Calculated properties

| compound | space group | case | functional | result |
|---|---|---|---|---|
| YInN2 | P3m1 | - | r2SCAN meta-GGA | volume per atom 15.3 A^3/atom |
| Ta4Pt5Sn5 | I-4 | - | r2SCAN meta-GGA | magnetic moment per atom 0.00 μB/atom |
| Cu3TaSe2S2 | F-43m | - | HSE06 hybrid DFT | calculated direct band gap 2.85 eV |
| Ga3AsS3 | Cc | - | r2SCAN+rVV10 | shear modulus G 30 GPa; Young modulus 73 GPa |
| Zr6IrGa2 | P-62m | - | r2SCAN meta-GGA | shear modulus G 54 GPa; Young modulus 140 GPa |
| Ca4P2O | I-42d | - | HSE06 hybrid DFT | calculated direct band gap 1.79 eV |
| Ni5Pd | Cmmm | (001) face | r2SCAN meta-GGA | surface energy 2.31 J/m² |
| ZnCN2 | I-42d | (110) face | r2SCAN meta-GGA | IE (semilocal DFT) 6.91 eV; CBM depth below vacuum (semi-local functional) 3.04 eV |